Computed values

The adsorbed product of the step OH* + aniline → NHPh* + H2O on (-111)-oriented monoclinic HfO2 after surface hydroxylation (2.3 × 10¹⁴ terminal and 2.3 × 10¹⁴ bridging OH groups/cm²) (coverage 0.76 per nm²) was studied in r²SCAN on r²SCAN+rVV10 geometries (remark: the product may have lower forms), where its adsorbate-induced vacuum level shift relative to the adsorbate-free surface equals -0.20 eV.

Interstitial Fe in InGaZnO4 (space group P2/m) (with its cations ordered, in the lowest form on its migration path) was studied in r2SCAN (remark: a rival form or path lies close; the supercell may bias an open shell's anisotropy; not checked against measurements), where its lowest eigenvalue of the elastic dipole tensor in charge state +2, with the Fermi level at the VBM (positive for lattice expansion) equals 11.9 eV, its second-largest principal value of the elastic dipole tensor Pij at q = +2 with the Fermi level at the valence band edge (positive sign for expansion) equals 15.7 eV and its maximum principal elastic dipole, charge +2, EF − E_VBM = 0 (positive for expansion) equals 34.8 eV.

Within rev-vdW-DF2, Ni(CO)4(a) → Ni(CO)3(a) + CO(a), NiSi(111), Ni/Si termination (remark: this method missed its lab check) is found to have a forward activation barrier from the adsorbed reactant of 0.22 eV and an ETS − E(gas-phase reactant) of -0.93 eV.

Within r²SCAN+rVV10, Rh_5 on clean NiAl(110) (lowest flat-lying form) is found to have a minimum Rh-Rh interatomic distance in the cluster of 2.55 Å, a distance to the nearest surface Al atom of 2.33 Å, a Σq_Bader over the cluster atoms of -3.71 e, a net spin magnetisation of the cluster by Hirshfeld partitioning of 3.1 μB and an adhesion energy from a single-point free-cluster reference at the supported geometry (positive if bound) of 14.42 eV.

Within harmonic transition-state theory on RPBE//rev-vdW-DF2, the reaction Al(CH3CH(CH2)CH3)Br* → Al(CH3CH(CH2)CH3)* + Br* on Al-terminated Al3Ta(110) is found to have a log10 kf(200 °C) in s⁻¹ of 9.0, a log10 kf(300 °C) in s⁻¹ of 9.7, a log10 kf(400 °C) in s⁻¹ of 10.1 and a base-10 logarithm of the per-site reverse rate constant in s⁻¹ at 300 °C and unit coverages of 12.1.

An interstitial titanium atom (Ti_i) in monoclinic zirconium(IV) oxide (space group P2_1/c) was studied in r2SCAN (remark: this charge state isn't settled), where its Bader charge on Ti for defect charge state q = 0 equals 1.32 e.

tetragonal (P42/nmc) ZrO2 with Y on 3.12% of the cation sites, Ga on 3.12% of the cation sites and compensating vacancies on 1.56% of the O sites (stress-free, one quasi-random Zr30YGaO63 cell) was studied in HSE06 on r²SCAN+rVV10 geometries (remark: not checked against measurements), where its HOMO offset relative to the polar orthorhombic Pca2_1 phase, with levels aligned at the anions equals -0.17 eV and its anion-aligned conduction band edge, with the polar Pca21 phase's conduction band edge as zero equals 0.39 eV.

A complex of a titanium substitutional on silicon and a boron substitutional on silicon (TiSi–BSi) in beta-trisilicon tetranitride (charge -1, Cs symmetry, local vibrational mode: the highest of 3, mostly of atoms other than the defect's B, in a phonon gap) was studied in r2SCAN, where its modal KE fraction (N neighbour, 1.67 Å from defect B) equals 0.31, its modal KE fraction (N neighbour, 1.56 Å from defect B) equals 0.13, its fraction of the mode's kinetic energy on a nearby Si atom (larger contribution of 2 such atoms) equals 0.09, its fraction of the mode's kinetic energy on a nearby Si atom (smaller contribution of 2 such atoms) equals 0.08, its kinetic energy distribution (KED) fraction for the B atom in the defect equals 0.06 and its modal KE fraction (N neighbour, 1.60 Å from defect B) equals 0.04.

Within PBE0-D3(BJ)/SMD//B3LYP-D4, Si–Si bond rupture in aqueous medium with H2F3⁻ as the etching species (silicon represented by the cluster Si(SiH3)2(OH)–SiH3) (3 further explicit waters, etchant at 1 mol/L, associative path) (remark: this method missed its lab check) is found to have an effective activation Gibbs energy at 25 °C (maximum rise above the lowest preceding minimum, reactants included) of 83.3 kJ mol⁻¹ and a log10 of the per-bond transition state theory rate in s⁻¹ at 25 °C in 1 M etchant of -1.8.

Within r²SCAN+rVV10, Mn-doped, O-deficient tetragonal ZrO2 (P42/nmc) with Mn on 6.25% of cation sites and compensating vacancies on 3.12% of O sites (stress-free, one quasi-random Zr30Mn2O62 cell) (remark: not checked against measurements) is found to have an average ion-clamped dielectric constant ε∞ of 5.06.

Within r²SCAN ΔSCF on HSE06 geometries, a Si atom (bonded to 1 O at 1.61 Å, 1 S at 2.12 Å and 2 Si at 2.29 to 2.30 Å; bonded to the added S; 2.7 Å into the Si from the interface) at a regular Si-Si bond with added S (charge 0; 1.5 Å into the Si from the interface) in a stack of SiO2 on Si(001) (model 3) (remark: atoms' shifts narrowly missed their lab check; one small model of the interface; the frozen core made Si's shifts 12% too large in test molecules) is found to have a defect-induced shift in the Si 2p binding energy of the same atom of 0.60 eV.

the gas-phase reaction SiCl3CH3 → SiCl2CH2 + HCl was studied in transition-state theory on ωB97M(2)//PBE0-D3(BJ) with Lindemann falloff (remark: the same calculation in ωB97M-V missed its lab check on main-group rates), where its log10 k (s⁻¹) at 300 °C in 100 Pa N2 equals -18.1.

An O atom (bonded to H and C, and to Ti of the surface) of intact adsorbed acetylacetone (enol) on clean C54-TiSi2(001) (coverage 0.64 per nm²) was studied in PBEsol ΔSCF on r²SCAN+rVV10 geometries (remark: its lab check passed, but had no case like this; the thin slab distorts; the surface is metastable, as it has a lower form), where its O 1s core-level binding energy (CLBE, Fermi-level reference, aligned to one measured peak) equals 533.29 eV.

A complex of a missing gallium atom and a boron substitutional on gallium (VGa–BGa) in zinc-blende gallium monoarsenide (space group F-43m) (charge -3) was studied in r2SCAN, where its Ga Bader charge averaged over 2 atoms located 4.4 Å from the center of the defect equals 0.62 e and its Ga Bader charge averaged over 6 atoms located 5.2 Å from the center of the defect equals 0.63 e.

Within r²SCAN+rVV10, a free-standing (-111) film of 6 cation layers cut from monoclinic (P21/c) ZrO2 (bare, doped with 1 Si for Zr per 44 Å² cell, dopants in the second cation layer) (remark: not checked against measurements) is found to have a solution energy with α-cristobalite consumed and monoclinic ZrO2 released of 2.020 eV per Si and a change in vacuum-level offset upon doping (face nearer the dopants minus far face) of -0.14 eV.

Within CCSD(T)//ωB97X-D3(BJ), the process MgS(g) + e⁻ → Mg⁺(g) + S(g) + 2e⁻ (remark: not checked against measurements) is found to have a thermochemical onset at 0 K of 9.72 eV.

the aqueous oxidation of the Si-Si bond of Si(SiH3)(OH)2-SiH3 (a cluster model of silicon) by peracetic acid with HF (3 further explicit waters, etchant at 1 mol/L, its parts already together, multistep oxidation) was studied in LC-ωPBE-D3(BJ)/SMD//B3LYP-D4 (remark: this method missed its lab check), where its G(reactant complex) − G(separated reactants) at 25 °C equals 12.9 kJ mol⁻¹, its ΔG‡(TS1) vs. separated reactants (Si–O formation + H transfer, 25 °C) equals 67.4 kJ mol⁻¹, its relative Gibbs energy of the intermediate adduct (25 °C, separated reactants taken as zero) equals 64.4 kJ mol⁻¹, its relative Gibbs energy of TS2 at 25 °C (forming Si–O, breaking Si–Si and O–O, 3 H transfers, separated reactants = 0) equals 92.0 kJ mol⁻¹ and its Gibbs energy ΔG of the post-reactive complex relative to the reactants at infinite separation (25 °C) equals -529.2 kJ mol⁻¹.

The reaction B-O + HF → B-F + H-O of one molecule with one B-O bond in borophosphosilicate glass with three B and two P to 14 Si (modelled as Si28B6P4O75) (at one 1.36 Å bond picked for a low transition state, with the attacked B bonded to 3 O, and the leaving O to 1 B and 1 Si at an angle of 139° to the bond) was studied in rev-vdW-DF2 on r²SCAN+rVV10 geometries (remark: not checked against measurements; the glass is a bond-switching model), where its encounter complex energy relative to the infinitely separated molecule and glass equals -0.35 eV.

Within PBEsol ΔSCF on HSE06 geometries, a Si atom (bonded to 3 O at 1.61 to 1.63 Å and 1 Si at 2.63 Å; 1.5 Å from the defect's centre; 3.4 Å into the amorphous SiO2 from the interface) at an O vacancy (charge 0; 2.7 Å into the amorphous SiO2 from the interface) in a stack of SiO2 film on Si3N4 (remark: atoms' shifts narrowly missed their lab check; one small model of the interface; the frozen core made Si's shifts 12% too large in test molecules) is found to have a defect-induced shift in the Si 2p binding energy of the same atom of -0.76 eV, a Si 2p binding-energy shift excluding final-state screening, vs. the same atom with no defect of -0.07 eV and a Si 2p chemical shift due to final-state effects, relative to the same atom in the defect-free system of -0.69 eV.

The reaction MoCl5 → MoCl4* + Cl* at a full inhibitor layer of 3-hexyne (bound by hexyne → C6H9* + ½ H2; 3.3 per nm²) on clean Mo(110) surface (1.54 nm² cell) was studied in rev-vdW-DF2//r²SCAN+rVV10 (remark: not checked against measurements; the top may be a constrained point on the way into the layer), where its energy of the transition state with respect to the separated reactants equals -0.73 eV.

Within B2GP-PLYP-D3(BJ)//ωB97X-D3(BJ), the gas-phase dissociation ZnMe(CH2SiMe3) → ZnMe + CH2SiMe3 (remark: not checked against measurements) is found to have a BDE(0 K) of 3.16 eV.

Within r2SCAN, regular Hf–O bond near the interface between amorphous InGaZn4O7 and amorphous HfO2 on top of it (0.9 Å into the amorphous HfO2 from interface 1, total charge 0, reaction: Hf-O + H2 → Hf-H + H-O) (remark: one path at one site in one model; not checked against measurements) is found to have a reverse reaction barrier of 0.81 eV.

Within ωB97M-V//r²SCAN+rVV10, HfCl4 adsorbed on hydrogen-passivated Si0.5Ge0.5(100)-(2×1) surface with a single H on every dimer atom (1.22 nm² cell) (remark: not checked against measurements; one random arrangement of the alloy) is found to have an energy of molecular adsorption, with negative values meaning bound of -0.63 eV.

Within HISS, O vacancy in amorphous In–Ga–Zn–O with a cation ratio In:Ga:Zn of 1:2:1 (171-atom sample no. 8) (remark: a learned potential made the glass; not checked against measurements; corrected for the glass's own relaxation) is found to have an Em (long-range, from the deepest site), q = +2 of 1.42 eV.